First-principles data

compound & space group & system & functional & remark & result \\
\hline
C1 Mn1 N2 & No. 194 & lattice fixed to that of CoCN2 & PBEsol+SOC & - & density of states within about 0.2 eV of the Fermi level 0.524 states/eV per atom; largest spin moment on one atom 2.718 μB; largest orbital moment on one atom, in size 0.002 μB \\
Al2 Mg6 Sr1 & No. 123 & under biaxial strain of -0.75% in the (001) plane & HSE & doubtful & density of states within about 0.2 eV of the Fermi level 0.310 states/eV per atom \\